PBEsol run on vacancy-compensated Ba-doped Pca2₁ ZrO2, Ba on 6.25% of cation sites and vacancies on 3.12% of O sites, (001) film at +2% biaxial strain, one quasi-random Zr30Ba2O62 cell, single domain, axis 1 the long one and 3 along the polarization as counted from fluorite (remark: not checked against measurements) finished: stiffness coefficient C11 = 215 GPa, stiffness coefficient C22 = 264 GPa, stiffness coefficient C33 = 277 GPa, stiffness coefficient C23 = 71 GPa, stiffness coefficient C13 = 59 GPa, stiffness coefficient C12 = 51 GPa
r2SCAN run on polar orthorhombic (space group No. 29) ZrO2 co-substituted with Ga (6.25% of cation sites) and Sc (6.25% of cation sites) plus compensating O-site vacancies (3.12% of O sites), stress-free, one quasi-random Zr28Ga2Sc2O62 cell, single domain, axis 1 the long one and 3 along the polarization as counted from fluorite (remark: not checked against measurements; the polar phase is strongly distorted) finished: stiffness coefficient C11 = 281 GPa, stiffness coefficient C22 = 371 GPa, stiffness coefficient C33 = 371 GPa, stiffness coefficient C23 = 131 GPa, stiffness coefficient C13 = 97 GPa, stiffness coefficient C12 = 125 GPa
PBEsol run on o-ZrO2 (Pca2₁, polar), (101) film at -1% biaxial strain, single domain, axis 1 the long one and 3 along the polarization as counted from fluorite (remark: not checked against measurements) finished: stiffness coefficient C11 = 388 GPa, stiffness coefficient C22 = 371 GPa, stiffness coefficient C33 = 364 GPa, stiffness coefficient C23 = 128 GPa, stiffness coefficient C13 = 121 GPa, stiffness coefficient C12 = 162 GPa
HSE06 run on polar orthorhombic (Pca21) Hf0.5Zr0.5O2 with Fe on 18.8% of the cation sites and compensating vacancies on 4.69% of the O sites, stress-free, one quasi-random Hf13Zr13Fe6O61 cell, single domain, axis 1 the long one and 3 along the polarization as counted from fluorite (remark: not checked against measurements; an electronic state is unsure) finished: stiffness coefficient C11 = 303 GPa, stiffness coefficient C22 = 366 GPa, stiffness coefficient C33 = 361 GPa, stiffness coefficient C23 = 120 GPa, stiffness coefficient C13 = 94 GPa, stiffness coefficient C12 = 126 GPa
r2SCAN run on Sc-doped wurtzite GaN with Sc on 41.7% of cation sites, (0001) film at 0% biaxial strain, one quasi-random Ga28Sc20N48 cell, single domain (remark: not checked against measurements) finished: stiffness coefficient C11 = 273 GPa, stiffness coefficient C12 = 138 GPa, stiffness coefficient C13 = 125 GPa, stiffness coefficient C33 = 205 GPa, stiffness coefficient C44 = 76 GPa
r2SCAN run on Gd-doped wurtzite Al0.83Sc0.17N with Gd on 16.7% of cation sites, stress-free, one quasi-random Al32Sc8Gd8N48 cell, single domain (remark: not checked against measurements) finished: stiffness coefficient C11 = 269 GPa, stiffness coefficient C12 = 137 GPa, stiffness coefficient C13 = 121 GPa, stiffness coefficient C33 = 233 GPa, stiffness coefficient C44 = 84 GPa
r²SCAN+rVV10 run on (Li, Nb)-codoped w-GaN with Li on 12.5% and Nb on 12.5% of cation sites, stress-free, one quasi-random Ga36Li6Nb6N48 cell, single domain (remark: not checked against measurements; the gap is narrow, which makes responses unsure) finished: stiffness coefficient C11 = 278 GPa, stiffness coefficient C12 = 127 GPa, stiffness coefficient C13 = 89 GPa, stiffness coefficient C33 = 235 GPa, stiffness coefficient C44 = 79 GPa
r²SCAN+rVV10 run on polar o-HfO2 with 12.5% of the cations replaced by Ti, (111) film at -2% biaxial strain, one quasi-random Hf28Ti4O64 cell, single domain, axis 1 the long one and 3 along the polarization as counted from fluorite (remark: not checked against measurements) finished: stiffness coefficient C11 = 444 GPa, stiffness coefficient C22 = 427 GPa, stiffness coefficient C33 = 404 GPa, stiffness coefficient C23 = 141 GPa, stiffness coefficient C13 = 132 GPa, stiffness coefficient C12 = 179 GPa
r²SCAN+rVV10 run on La-doped wurtzite GaN with La on 8.33% of cation sites, (0001) film at +2% biaxial strain, one quasi-random Ga44La4N48 cell, single domain (remark: not checked against measurements) finished: stiffness coefficient C11 = 277 GPa, stiffness coefficient C12 = 106 GPa, stiffness coefficient C13 = 94 GPa, stiffness coefficient C33 = 311 GPa, stiffness coefficient C44 = 84 GPa
PBEsol run on Sc-doped wurtzite GaN with Sc on 8.33% of cation sites, (0001) film at -3% biaxial strain, one quasi-random Ga44Sc4N48 cell, single domain (remark: not checked against measurements) finished: stiffness coefficient C11 = 361 GPa, stiffness coefficient C12 = 168 GPa, stiffness coefficient C13 = 117 GPa, stiffness coefficient C33 = 402 GPa, stiffness coefficient C44 = 76 GPa
r2SCAN run on wurtzite AlN with Zr on 12.5% of the cation sites and compensating vacancies on 4.17% of the cation sites, stress-free, one quasi-random Al40Zr6N48 cell, single domain (remark: not checked against measurements) finished: stiffness coefficient C11 = 335 GPa, stiffness coefficient C12 = 138 GPa, stiffness coefficient C13 = 109 GPa, stiffness coefficient C33 = 270 GPa, stiffness coefficient C44 = 105 GPa
r2SCAN run on vacancy-compensated Gd-doped Pca2₁ ZrO2, Gd on 12.5% of cation sites and vacancies on 3.12% of O sites, (001) film at 0% biaxial strain, one quasi-random Zr28Gd4O62 cell, single domain, axis 1 the long one and 3 along the polarization as counted from fluorite (remark: not checked against measurements; a more distorted form of the stress-free polar phase is lower) finished: stiffness coefficient C11 = 322 GPa, stiffness coefficient C22 = 356 GPa, stiffness coefficient C33 = 371 GPa, stiffness coefficient C23 = 131 GPa, stiffness coefficient C13 = 112 GPa, stiffness coefficient C12 = 133 GPa
PBEsol run on vacancy-compensated Sc-doped Pca2₁ HfO2, Sc on 6.25% of cation sites and vacancies on 1.56% of O sites, (111) film at +3% biaxial strain, one quasi-random Hf30Sc2O63 cell, single domain, axis 1 the long one and 3 along the polarization as counted from fluorite (remark: not checked against measurements) finished: stiffness coefficient C11 = 216 GPa, stiffness coefficient C22 = 347 GPa, stiffness coefficient C33 = 356 GPa, stiffness coefficient C23 = 96 GPa, stiffness coefficient C13 = 46 GPa, stiffness coefficient C12 = 67 GPa
LDA run on polar orthorhombic (Pca21) Hf0.5Zr0.5O2 with Ba on 6.25% of the cation sites and compensating vacancies on 3.12% of the O sites, stress-free, one quasi-random Hf15Zr15Ba2O62 cell, single domain, axis 1 the long one and 3 along the polarization as counted from fluorite (remark: not checked against measurements) finished: stiffness coefficient C11 = 370 GPa, stiffness coefficient C22 = 328 GPa, stiffness coefficient C33 = 333 GPa, stiffness coefficient C23 = 109 GPa, stiffness coefficient C13 = 118 GPa, stiffness coefficient C12 = 143 GPa
PBEsol run on vacancy-compensated Sr-doped Pca2₁ HfO2, Sr on 6.25% of cation sites and vacancies on 3.12% of O sites, (001) film at 0% biaxial strain, one quasi-random Hf30Sr2O62 cell, single domain, axis 1 the long one and 3 along the polarization as counted from fluorite (remark: not checked against measurements) finished: stiffness coefficient C11 = 348 GPa, stiffness coefficient C22 = 345 GPa, stiffness coefficient C33 = 351 GPa, stiffness coefficient C23 = 116 GPa, stiffness coefficient C13 = 111 GPa, stiffness coefficient C12 = 136 GPa
LDA run on (Mg, Zr)-codoped w-AlN with Mg on 16.7% and Zr on 16.7% of cation sites, (0001) film at +1% biaxial strain, one quasi-random Al32Mg8Zr8N48 cell, single domain (remark: not checked against measurements) finished: stiffness coefficient C11 = 292 GPa, stiffness coefficient C12 = 139 GPa, stiffness coefficient C13 = 127 GPa, stiffness coefficient C33 = 190 GPa, stiffness coefficient C44 = 101 GPa
LDA run on Al0.75Sc0.25N (wurtzite, compensated vacancies, cation sites 4.17% vacant, N sites 4.17% vacant), stress-free, one quasi-random Al34Sc12N46 cell, single domain finished: stiffness coefficient C11 = 285 GPa, stiffness coefficient C12 = 148 GPa, stiffness coefficient C13 = 115 GPa, stiffness coefficient C33 = 160 GPa, stiffness coefficient C44 = 96 GPa
LDA run on Gd-doped wurtzite Al0.67Sc0.33N with Gd on 4.17% of cation sites, stress-free, one quasi-random Al30Sc16Gd2N48 cell, single domain (remark: not checked against measurements) finished: stiffness coefficient C11 = 295 GPa, stiffness coefficient C12 = 158 GPa, stiffness coefficient C13 = 139 GPa, stiffness coefficient C33 = 178 GPa, stiffness coefficient C44 = 99 GPa
LDA run on vacancy-compensated Ca-doped Pca2₁ Hf0.5Zr0.5O2, Ca on 3.12% of cation sites and vacancies on 1.56% of O sites, (001) film at +3% biaxial strain, one quasi-random Zr16Hf15CaO63 cell, single domain, axis 1 the long one and 3 along the polarization as counted from fluorite (remark: not checked against measurements) finished: stiffness coefficient C11 = 242 GPa, stiffness coefficient C22 = 348 GPa, stiffness coefficient C33 = 329 GPa, stiffness coefficient C23 = 106 GPa, stiffness coefficient C13 = 78 GPa, stiffness coefficient C12 = 67 GPa
r²SCAN+rVV10 run on wurtzite GaN with Lu on 33.3% of the cation sites, (0001) film at 0% biaxial strain, one quasi-random Ga32Lu16N48 cell, single domain (remark: not checked against measurements) finished: stiffness coefficient C11 = 261 GPa, stiffness coefficient C12 = 134 GPa, stiffness coefficient C13 = 122 GPa, stiffness coefficient C33 = 225 GPa, stiffness coefficient C44 = 70 GPa
r²SCAN+rVV10 run on polar orthorhombic HfO2 (space group Pca2_1) with 12.5% of the cations replaced by La and 12.5% by Ta, stress-free, one quasi-random Hf24La4Ta4O64 cell, single domain, axis 1 the long one and 3 along the polarization as counted from fluorite (remark: not checked against measurements; the polar phase is strongly distorted) finished: stiffness coefficient C11 = 199 GPa, stiffness coefficient C22 = 350 GPa, stiffness coefficient C33 = 328 GPa, stiffness coefficient C23 = 124 GPa, stiffness coefficient C13 = 59 GPa, stiffness coefficient C12 = 84 GPa
LDA run on Gd-doped wurtzite AlN with Gd on 33.3% of cation sites, (0001) film at -3% biaxial strain, one quasi-random Al32Gd16N48 cell, single domain (remark: not checked against measurements) finished: stiffness coefficient C11 = 241 GPa, stiffness coefficient C12 = 133 GPa, stiffness coefficient C13 = 132 GPa, stiffness coefficient C33 = 286 GPa, stiffness coefficient C44 = 42 GPa
LDA run on wurtzite Al0.67Sc0.33N with Lu on 16.7% of the cation sites, stress-free, one quasi-random Al24Sc16Lu8N48 cell, single domain (remark: not checked against measurements) finished: stiffness coefficient C11 = 274 GPa, stiffness coefficient C12 = 169 GPa, stiffness coefficient C13 = 142 GPa, stiffness coefficient C33 = 135 GPa, stiffness coefficient C44 = 110 GPa
PBEsol run on polar orthorhombic (Pca21) HfO2 with Y on 3.12% of the cation sites, Sc on 3.12% of the cation sites and compensating vacancies on 1.56% of the O sites, stress-free, one quasi-random Hf30YScO63 cell, single domain, axis 1 the long one and 3 along the polarization as counted from fluorite (remark: not checked against measurements) finished: stiffness coefficient C11 = 375 GPa, stiffness coefficient C22 = 384 GPa, stiffness coefficient C33 = 382 GPa, stiffness coefficient C23 = 130 GPa, stiffness coefficient C13 = 118 GPa, stiffness coefficient C12 = 150 GPa
PBEsol run on Sc-doped wurtzite AlN with Sc on 25% of cation sites, (0001) film at -3% biaxial strain, one quasi-random Al36Sc12N48 cell, single domain (remark: not checked against measurements) finished: stiffness coefficient C11 = 343 GPa, stiffness coefficient C12 = 171 GPa, stiffness coefficient C13 = 134 GPa, stiffness coefficient C33 = 306 GPa, stiffness coefficient C44 = 78 GPa
HSE06 run on (Ca, Sn)-codoped w-GaN with Ca on 8.33% and Sn on 8.33% of cation sites, stress-free, one quasi-random Ga40Ca4Sn4N48 cell, single domain (remark: not checked against measurements) finished: stiffness coefficient C11 = 311 GPa, stiffness coefficient C12 = 123 GPa, stiffness coefficient C13 = 101 GPa, stiffness coefficient C33 = 317 GPa, stiffness coefficient C44 = 84 GPa
LDA run on o-Hf0.5Zr0.5O2 (Pca2₁, polar), (111) film at -1% biaxial strain, one quasi-random Hf16Zr16O64 cell, single domain, axis 1 the long one and 3 along the polarization as counted from fluorite (remark: not checked against measurements) finished: stiffness coefficient C11 = 441 GPa, stiffness coefficient C22 = 415 GPa, stiffness coefficient C33 = 388 GPa, stiffness coefficient C23 = 142 GPa, stiffness coefficient C13 = 144 GPa, stiffness coefficient C12 = 186 GPa
r²SCAN+rVV10 run on vacancy-compensated Ga-doped Pca2₁ Hf0.5Zr0.5O2, Ga on 6.25% of cation sites and vacancies on 1.56% of O sites, (001) film at -2% biaxial strain, one quasi-random Hf15Zr15Ga2O63 cell, single domain, axis 1 the long one and 3 along the polarization as counted from fluorite (remark: not checked against measurements) finished: stiffness coefficient C11 = 416 GPa, stiffness coefficient C22 = 410 GPa, stiffness coefficient C33 = 429 GPa, stiffness coefficient C23 = 155 GPa, stiffness coefficient C13 = 128 GPa, stiffness coefficient C12 = 192 GPa
HSE06 run on cation-deficient wurtzite AlN with 6.25% of cation sites vacant to compensate Si on 18.8% of cation sites, stress-free, one quasi-random Al36Si9N48 cell, single domain (remark: not checked against measurements) finished: stiffness coefficient C11 = 380 GPa, stiffness coefficient C12 = 129 GPa, stiffness coefficient C13 = 101 GPa, stiffness coefficient C33 = 348 GPa, stiffness coefficient C44 = 115 GPa
LDA run on wurtzite GaN with Li on 12.5% of the cation sites and P on 12.5% of the cation sites, stress-free, one quasi-random Ga36Li6P6N48 cell, single domain (remark: not checked against measurements) finished: stiffness coefficient C11 = 290 GPa, stiffness coefficient C12 = 110 GPa, stiffness coefficient C13 = 83 GPa, stiffness coefficient C33 = 306 GPa, stiffness coefficient C44 = 80 GPa
LDA run on wurtzite GaN with Y on 16.7% of the cation sites, (0001) film at +3% biaxial strain, one quasi-random Ga40Y8N48 cell, single domain (remark: not checked against measurements) finished: stiffness coefficient C11 = 257 GPa, stiffness coefficient C12 = 106 GPa, stiffness coefficient C13 = 102 GPa, stiffness coefficient C33 = 246 GPa, stiffness coefficient C44 = 85 GPa
PBEsol run on Al-doped wurtzite Ga0.75Sc0.25N with Al on 25% of cation sites, stress-free, one quasi-random Ga24Sc12Al12N48 cell, single domain (remark: not checked against measurements) finished: stiffness coefficient C11 = 295 GPa, stiffness coefficient C12 = 139 GPa, stiffness coefficient C13 = 119 GPa, stiffness coefficient C33 = 248 GPa, stiffness coefficient C44 = 81 GPa